Computed values

Q: What does DFT (r2SCAN) give for H_i defect in amorphous In-Ti oxide, cation ratio In:Ti = 5:1 (defect charge -1, H bridging two In at 1.77 and 1.81 Å, H to nearest O 2.42 Å) (remark: a learned potential made the glass; this method's wavenumbers just missed their lab check)?
A: The maximum harmonic vibrational wavenumber of H is 1902 1/cm and the QTAIM charge of H is -0.41 e.

Task: estimate the DFT (r2SCAN) result for interstitial H in amorphous In-Sb oxide (In:Sb = 5:1) (charge -1, with H bonded to In at 1.90 Å, In at 1.93 Å, and 2.53 Å from the nearest O) (remark: a learned potential made the glass; this method's wavenumbers just missed their lab check).
Answer: maximum harmonic vibrational wavenumber of H 1283 1/cm and QTAIM charge of H -0.44 e

Q: What does DFT (r2SCAN) give for an O vacancy holding one H in amorphous In-Mg oxide (In:Mg = 5:1) (charge -1, with H bonded to In at 1.83 Å, In at 1.98 Å, and 2.82 Å from the nearest O) (remark: a learned potential made the glass; this method's wavenumbers just missed their lab check)?
A: The maximum harmonic vibrational wavenumber of H is 1515 1/cm and the QTAIM charge of H is -0.45 e.

Q: What does DFT (r2SCAN) give for one H substituting for O in amorphous In-Sn-Zn oxide (In:Sn:Zn = 1:1:1) (-1 charge state, H coordinated to two Sn (1.76, 2.22 Å) and one In (2.40 Å), nearest O 2.52 Å from H) (remark: a learned potential made the glass; this method's wavenumbers just missed their lab check)?
A: The maximum harmonic vibrational wavenumber of H is 1648 1/cm and the QTAIM charge of H is -0.42 e.